Compound & Symmetry & System & Method & Remark & Result \\
\hline
tetragonal As4Ca2Ir3 & P4mm, #99 & under uniaxial strain of -1.5% in the [001] direction & MS2 & - & DOS within ~0.2 eV of EF 0.381 states/eV per atom \\
orthorhombic Fe2MnNi2Pd & Pmmm, #47 & - & TASK & not the ground state & DOS within ~0.2 eV of EF 0.570 states/eV per atom; electron spin polarization in an energy window around EF -54.59 %; largest local spin magnetic moment μ_spin 3.719 Bohr magnetons \\
tetragonal Al5Cu3NiRu & P4mm, #99 & - & PBEsol & - & DOS within ~0.2 eV of EF 0.226 states/eV per atom; elastic stiffness constant C12 130.4 GPa; elastic stiffness constant C13 116.7 GPa; elastic stiffness constant C44 109.8 GPa \\
monoclinic CoFe3Pd4 & C2/m, #12 & - & mBEEF & - & DOS within ~0.2 eV of EF 0.472 states/eV per atom; electron spin polarization in an energy window around EF -43.99 %; largest local spin magnetic moment μ_spin 3.260 Bohr magnetons \\
Hf3Ge2 & P4/mbm & - & HSE03+SOC & - & DOS within ~0.2 eV of EF 0.543 states/eV per atom \\
tetragonal Co2Fe6NiPd & P4mm, #99 & - & PBEsol & - & DOS within ~0.2 eV of EF 0.836 states/eV per atom; electron spin polarization in an energy window around EF -50.49 %; largest local spin magnetic moment μ_spin 2.937 Bohr magnetons \\
orthorhombic Ag5Pd4 & Immm, #71 & - & r2SCAN & - & DOS within ~0.2 eV of EF 0.369 states/eV per atom; Voigt–Reuss–Hill shear modulus 43.24 GPa; E_Hill 117.2 GPa; ν (Hill average) 0.356; aggregate compressional wave velocity VP 4.179 km s⁻¹; transverse sound velocity vt of the polycrystalline aggregate 1.978 km s⁻¹ \\
tetragonal Co8Cr & I4/mmm, #139 & - & HLE17 & - & DOS within ~0.2 eV of EF 0.725 states/eV per atom; electron spin polarization in an energy window around EF -34.39 %; largest local spin magnetic moment μ_spin 3.256 Bohr magnetons \\
tetragonal SiTi2 & I4/mcm, #140 & fixed V2Si cell & vdW-DF-cx & - & DOS within ~0.2 eV of EF 0.480 states/eV per atom \\
tetragonal CuPtZr4 & I422, #97 & +2% biaxial strain parallel to (100) & LAK & - & DOS within ~0.2 eV of EF 0.946 states/eV per atom \\
Sn3Ge2Si3 & P3m1 & at 3 GPa & HSE06 & - & DOS within ~0.2 eV of EF 0.118 states/eV per atom \\
LaGa2 & P6/mmm & - & GW (G₀W₀@PBEsol) & - & DOS within ~0.2 eV of EF 0.417 states/eV per atom; mean Fermi velocity ⟨vF⟩ 6.215 10⁵ m/s \\
Sb2Ga2Se3Te3 & P2/m & - & r2SCAN+D4 & - & DOS within ~0.2 eV of EF 0.336 states/eV per atom \\
tetragonal NiSe4Y5 & I4/m, #87 & (001) plane strained biaxially by +2.4%, remaining dimensions unchanged & HSE06 & - & DOS within ~0.2 eV of EF 0.603 states/eV per atom; E(ε) − E(0) 13.70 meV atom⁻¹; average in-plane normal stress (+ tensile, − compressive) 3.498 GPa \\
CaLaCd & I4mm & - & vdW-DF-cx & - & DOS within ~0.2 eV of EF 0.889 states/eV per atom; mean Fermi velocity ⟨vF⟩ 3.304 10⁵ m/s; Voigt–Reuss–Hill shear modulus 19.44 GPa; E_Hill 49.35 GPa; elastic stiffness constant C11 55.68 GPa; elastic stiffness constant C12 17.07 GPa \\
monoclinic CFe2Ge2HfY & Cm, #8 & at 5 gigapascals & PBEsol & - & DOS within ~0.2 eV of EF 0.499 states/eV per atom \\
orthorhombic GaYZn & Imm2, #44 & - & r2SCAN & - & DOS within ~0.2 eV of EF 0.534 states/eV per atom; total-energy difference E − E_P63/mmc 14.02 meV atom⁻¹ \\
hexagonal MoPt5 & P-62m, #189 & - & HSE06 & - & DOS within ~0.2 eV of EF 0.838 states/eV per atom \\
hexagonal NbS4W & P-6m2, #187 & - & r2SCAN+D3(BJ) & - & DOS within ~0.2 eV of EF 0.444 states/eV per atom \\
bcc Si & Im-3m & - & OFR2 & - & DOS within ~0.2 eV of EF 0.448 states/eV per atom; mean Fermi velocity ⟨vF⟩ 18.13 10⁵ m/s \\
monoclinic Cu2La3Sn4 & C2/m, #12 & -2% biaxial strain parallel to (100) & HISS & - & DOS within ~0.2 eV of EF 0.318 states/eV per atom; E(ε) − E(0) 11.59 meV atom⁻¹; average in-plane normal stress (+ tensile, − compressive) -3.614 GPa \\
tetragonal AgGa2Pt3 & P4/mmm, #123 & - & MS2 & - & DOS within ~0.2 eV of EF 0.341 states/eV per atom \\
CsTiI3 & P63/mmc & -1% biaxial strain in the (10-10) plane & MS-PBEl & - & DOS within ~0.2 eV of EF 0.671 states/eV per atom; electron spin polarization in an energy window around EF 99.99 %; largest local spin magnetic moment μ_spin 1.548 Bohr magnetons \\
tetragonal Al3Co4Si & P4/mmm, #123 & at 10 gigapascals & AM05 & - & DOS within ~0.2 eV of EF 0.568 states/eV per atom; electron spin polarization in an energy window around EF 11.06 %; largest local spin magnetic moment μ_spin 0.363 Bohr magnetons \\